First-principles data

A neutral O interstitial in trigonal F6K2Ru [#164] (27-atom cell) was studied in HSE06 hybrid DFT, where its total spin moment per cell equals 5.026 Bohr magnetons and its largest on-site spin moment equals 1.501 Bohr magnetons.
Within optB88-vdW, a two-dimensional structure of monoclinic Mo2ReS4Se2 [#8] (2 layers) is found to have an electronic DOS in a window of about ±0.2 eV centered on the Fermi energy of 0.594 states/eV per atom.
Within r2SCAN meta-GGA, the (101) surface of Ti5Sb3 [I4/mcm] (12.0 Å film) is found to have an electronic DOS in a window of about ±0.2 eV centered on the Fermi energy of 0.896 states/eV per atom.
As at the Te position (site 1 of 2) in trigonal Pt4SSe5Te2 [#156] (1 in 6) was studied in MS1 (remark: doubtful: it includes the strain energy of another functional's geometry), where its substitution energy equals 0.01 eV.
Within HSE03, hexagonal Al6RhZn2 [#189] is found to have a theoretical bandgap energy of 0.00 eV.
A neutral Pd vacancy (site 2 of 2) in PtPd4Cu3 [Pmma] (32-atom cell, from the pure elements) was studied in DFT (PBEsol), where its defect formation enthalpy ΔHf equals 1.57 eV.
Within vdW-DF-cx, tetragonal ClFRb [#139] is found to have a bulk elastic modulus of 25 GPa.
Within v2-sregTM, the neutral Au self-interstitial in trigonal Au3Ca2Zn6 [#157] (33-atom cell) is found to have an electronic DOS in a window of about ±0.4 eV centered on the Fermi energy of 0.390 states/eV per atom.